Simulation summary

compound; symmetry; case; theory; remark; result
K₂AgAuSe₂; C2/m, No. 12; -; EV93; -; directional harmonic mean hole mass ⟨1/mh*⟩⁻¹ 0.964 m0
FeCoGa; P6₃/mmc, No. 194; -; PBEsol+SOC; -; theoretical energy gap 0.0 eV
Sc4CSb2; I4/mmm; -; r²SCAN+SOC; -; mean atomic volume 21 A^3/atom
V₃Cr₃Sb₂; R32, No. 155; external pressure of 5 GPa; PBEsol; -; theoretical energy gap 0.0 eV
NbMnAl; P63/mmc; spins ferromagnetic; HSE06; doubtful; mean atomic volume 16 A^3/atom
Sr₂Ca₂Sb₂Te; I4/mmm, No. 139; -; LDA; -; theoretical min. direct gap 0.513 eV
B₃P₂As; P3m1, No. 156; -; LDA (VWN); -; directional harmonic mean hole mass ⟨1/mh*⟩⁻¹ 0.268 m0
ZrV₃S₅Te₃; P3m1, No. 156; -; r²SCAN+D3(BJ); -; magnetic moment per atom 0.3 μB per atom
Ag₂SbGaSe₄; Ama2, No. 40; -; r²SCAN; -; ΔHf -0.3 eV per atom
AgCrRh₂; P4/mmm, No. 123; at the lattice parameters of MgCrRh₂; r²SCAN; -; "N(E) within ~0.2 eV of EF 0.850 states/eV per atom; avg. Fermi velocity vF 3.137 10⁵ m/s; spin polarization near the Fermi level 20.23 %; largest local magnetic moment (spin contribution) 2.518 μB"
Mg₄ZnSSe₄; P1, No. 1; uniaxial strain ε = -3% along [001]; r²SCAN; -; "directional harmonic mean hole mass ⟨1/mh*⟩⁻¹ 0.578 m0; strain energy Es 3.883 meV per atom; uniaxial stress σ (positive in tension) -1.597 GPa"
rutile magnesium difluoride; P4₂/mnm, No. 136; (110)-plane biaxial strain: +3%; r²SCAN; -; (110) out-of-plane strain -1.081 %